[r2SCAN meta-GGA] RuAl in Pm-3m, self-supporting film (orientation (111), thickness 0.78 nm), conduction along [10-1] at 300 K, decomposed by atomic-sphere projection, ordered array of 6.5 hydrogen adatoms per nm² on the upper face of 9 atomic layers ending in aluminum on both sides: share of the ballistic conductance (layer 7 from the top, Al) = 1.0 %
[r2SCAN meta-GGA] amorphous In-Ga-Zn oxide (In:Ga:Zn = 5:1:6), O atom (bonded to 4 Zn at 1.88 to 2.01 Å), defect-free, quenched sample 6 (remark: such values missed their lab check; a learned potential made the glass): quadrupole coupling C_Q of ¹⁷O = 2.59 MHz, field-gradient asymmetry η = 0.69